Y2Rh2Cu15 [R-3m]
functional: DFT-r2SCAN
interband ε2 (0.5 eV): 143
interband ε2 (0.75 eV): 67
interband ε2 (1 eV): 44
interband ε2 (1.25 eV): 38
interband ε2 (1.5 eV): 29
interband ε2 (2 eV): 20

Rh-Zn-Sn compound Rh4Zn3Sn [No. 123]
functional: DFT-r2SCAN
energy of formation: -0.5 eV per atom

Ra2YIrO6 (radium yttrium iridium oxide) [No. 225]
functional: DFT-r2SCAN
unscreened plasma energy of free electrons: 1.57 eV
lowest plasmon: 0.95 eV
width of clear window above plasmon: 1.03 eV
sunlight absorbed by an opaque piece: 79 %
daylight through a 10 nm film: 75 %
mean interband ε2 from 800 to 2500 nm: 0.36

C11H17N3O4S [P-1]
functional: r²SCAN+rVV10
electron density of states mass: 5.6 m_e
effective density of conduction states at 300 K: 3.3e+20 per cm³
distance to the next conduction band: 0.01 eV
hole mass: 15 m_e
hole density of states mass: 9.7 m_e
effective density of valence states at 300 K: 7.6e+20 per cm³

Mg-Rh-Bi compound Mg4Rh2Bi5 [No. 10]
functional: DFT-r2SCAN
colour CIELAB (L*): 86
colour CIELAB (a*): 0.00
colour CIELAB (b*): 7
colour CIELAB (C*): 7

HfRh8Sb2 (hafnium rhodium antimonide) [No. 71]
functional: DFT-r2SCAN
quadrupole coupling size (Sb): 56.5 MHz
highest NQR line (Sb): 16.9 MHz

Rb2CrVS4 (rubidium chromium vanadium sulfide) [No. 15]
functional: r²SCAN+rVV10
electron mass (along b): 8.7 m_e
electron mass (at 7° from c): 9.9 m_e
electron mass (at 7° from the normal to the bc plane): 18 m_e

Sr3MnN3 [Cmcm]
functional: DFT-r2SCAN
bulk over shear modulus: 1.88
longitudinal sound speed: 5.27 km/s
transverse sound speed: 2.94 km/s
mean sound speed: 3.28 km/s
Debye temperature: 373 K
minimum lattice thermal conductivity: 0.91 W/(m K)